Calculated properties

We ran PBEsol on monoclinic In5B2AlP8 [Pm, #6] and found that its mean separation ⟨d⟩ between boron and its 4 closest neighbors is 2.122 Å.

We ran PBE on a (10-10)-oriented surface of rhombohedral AuAg [R-3m, #166] (thickness t = 5.1 Å) and found that its mean nearest-neighbour (NN) spacing is 2.813 Å, its film thickness (nucleus to nucleus) is 4.639 Å and its minimum atomic pair distance r_min is 2.793 Å.